Calculated properties

We ran AM05 on Hf4Nb (space group P-3m1) (remark: doubtful: it includes the strain energy of another functional's geometry) and found that its ΔE_f is 0.11 eV/atom.
We ran rev-vdW-DF2 on ScBN2 (space group P3m1, #156) and found that its ΔE_f is -0.68 eV/atom.